Computed values

The (001) surface of tetragonal yttrium dicarbide (9.2 Å film) was studied in DFT (PBEsol), where its work function equals 4.50 eV.